compound, case, functional, remark, result
a-InZnO (In:Zn = 2:1), "In atom (bonded to 6 O; 3.32 Å from the defect) at interstitial H (charge -1; as H on metal; nearest metals Zn at 2.0 Å, In at 2.0 Å, Zn at 2.0 Å, Zn at 2.3 Å and Zn at 3.1 Å)", HSE06 on r2SCAN geometries, "such values missed their lab check, which had only other elements; a learned potential made the glass; it may ionize in a larger cell; usually not the lowest form at this charge", ¹¹⁵In NMR quadrupolar coupling parameter C_Q -109 MHz
"amorphous mixed oxide of indium, gallium and zinc in the atomic proportions 3:1:1", "In atom (bonded to 6 O; 3.94 Å from the defect) at interstitial H (charge -1; as a hydroxyl; nearest metals Ga at 2.4 Å, Ga at 2.4 Å, In at 3.0 Å, In at 3.0 Å and Zn at 3.3 Å)", DFT (r2SCAN), "such values missed their lab check, which had only other elements; a learned potential made the glass; metals trap two of the electrons, and in HSE06 such forms are almost never as stable as charge +1; includes a lasting rearrangement of the glass", ¹¹⁵In NMR quadrupolar coupling parameter C_Q 200 MHz; η (EFG) 0.85
amorphous In-Ga-Zn oxide (In:Ga:Zn = 2:1:3), "In atom (bonded to 5 O and 1 H; to 6 O without the defect; 1.82 Å from the defect) at interstitial H (charge -1; as H on metal; nearest metals Zn at 1.7 Å, In at 1.8 Å, Zn at 2.7 Å, Zn at 2.8 Å and Zn at 3.0 Å)", DFT (r2SCAN), "such values missed their lab check, which had only other elements; a learned potential made the glass; usually not the lowest form at this charge; includes a lasting rearrangement of the glass; the sign means little, as η is near 1", ¹¹⁵In NMR quadrupolar coupling parameter C_Q -215 MHz; η (EFG) 0.90
amorphous In-Ga-Zn oxide (In:Ga:Zn = 10:1:1), "In atom (bonded to 5 O; to 6 O without the defect; 2.38 Å from the defect) at an O vacancy with one H 2.5 Å away (charge -1; as H on metal; the missing O was bonded to 3 In and 1 Ga; the metals nearest to the vacant site are Ga at 1.6 Å, In at 2.1 Å, In at 2.2 Å, In at 2.4 Å and In at 3.6 Å)", DFT (r2SCAN), "such values missed their lab check, which had only other elements; a learned potential made the glass; the structure isn't a minimum in HSE06; metals trap two of the electrons, and in HSE06 such forms are almost never as stable as charge +1; the sign means little, as η is near 1", ¹¹⁵In NMR quadrupolar coupling parameter C_Q 245 MHz; η (EFG) 0.98
a-InGaO (In:Ga = 1:1), "In atom (neighbours O at 2.00, 2.03, 2.06 and 2.09 Å; nearest metal Ga at 3.23 Å; 2.26 Å from the defect) at an O vacancy (charge +2; the missing O was bonded to 3 In and 1 Ga; nearest metals In at 2.3 Å, Ga at 2.4 Å, In at 2.6 Å, In at 2.8 Å and In at 3.8 Å)", HSE06 on r2SCAN geometries, "such values missed their lab check, which had only other elements; a learned potential made the glass", ¹¹⁵In NMR quadrupolar coupling parameter C_Q -258 MHz; η (EFG) 0.85
amorphous In-Ga oxide (In:Ga = 2:1), "In atom (bonded to 5 O at 2.06 to 2.24 Å) (the higher in coupling of 2 such), defect-free, quenched sample 4", LAK on r2SCAN geometries, "such values missed their lab check, which had only other elements; a learned potential made the glass", ¹¹⁵In NMR quadrupolar coupling parameter C_Q 330 MHz
a-InZnO (In:Zn = 1:2), "In atom (with a share of the trapped electrons; neighbours O at 2.08, 2.19 and 2.26 Å; nearest metal Zn at 2.62 Å; 3.16 Å from the defect) at interstitial H (charge -1; as a hydroxyl; nearest metals Zn at 2.4 Å, Zn at 2.5 Å, Zn at 2.5 Å, Zn at 2.5 Å and In at 3.1 Å)", DFT (r2SCAN), "such values missed their lab check, which had only other elements; a learned potential made the glass; it may ionize in a larger cell; metals trap two of the electrons, and in HSE06 such forms are almost never as stable as charge +1; includes a lasting rearrangement of the glass", ¹¹⁵In NMR quadrupolar coupling parameter C_Q -436 MHz; η (EFG) 0.46
glassy InGaZnO₄, "In atom (bonded to 5 O; 3.78 Å from the defect) at an O vacancy holding one H (charge -1; as H on metal; the missing O was bonded to 1 In and 2 Ga; nearest metals Ga at 1.7 Å, Ga at 1.8 Å, In at 2.4 Å, Zn at 2.8 Å and Zn at 3.2 Å)", DFT (r2SCAN), "such values missed their lab check, which had only other elements; a learned potential made the glass; metals trap two of the electrons, and in HSE06 such forms are almost never as stable as charge +1", ¹¹⁵In NMR quadrupolar coupling parameter C_Q 220 MHz; η (EFG) 0.83